Computed values

crystal	system	method	remark	result
monoclinic HfO<sub>2</sub>	substitutional aluminum impurity at the hafnium site, charge 0, spin 1/2, about C1 symmetry, nucleus: O with 1 Al at 2.10 Å and 2 Hf at 2.29 Å, with the most spin	HSE	a lower, rearranged state exists	isotropic ¹⁷O HFCC -50.0 MHz; anisotropic ¹⁷O hyperfine coupling constant b (A∥ = a + 2b) -128 MHz; oxygen-17 quadrupole coupling constant (QCC) -14.4 MHz; asymmetry of the EFG tensor 0.25; Voronoi spin population of the atom 0.876 electrons; s contribution to the site's PAW-sphere spin magnetisation 0.013 electrons
low quartz (SiO<sub>2</sub>)	lithium–vacancy defect pair (Li<sub>i</sub>–V<sub>Si</sub>), charge -2, spin 1/2, about C1 symmetry, nucleus: O with 1 Si at 1.60 Å and 1 Li at 1.89 Å, with the most spin	r2SCAN on HSE06 geometries	HSE06, which gave the structure, may spread the hole too far; in a test radical the isotropic part was over 25% off the all-electron value	isotropic ¹⁷O HFCC -83.8 MHz; anisotropic ¹⁷O hyperfine coupling constant b (A∥ = a + 2b) -93.5 MHz